First-principles data

compound; theory; result
InAs/Al0.0625Ga0.9375As0.125Sb0.875 on InAs(110); HSE06 with spin–orbit coupling; "conduction-band edge of Al0.0625Ga0.9375As0.125Sb0.875 above that of InAs 0.778 eV; valence-band edge of InAs above that of Al0.0625Ga0.9375As0.125Sb0.875 -0.553 eV; calculated bandgap of InAs 0.300 eV; calculated bandgap of Al0.0625Ga0.9375As0.125Sb0.875 0.525 eV"
film of Hf2Ga3 on ZnO (000-1); DFT (r2SCAN); interface energy -3.04 J/m^2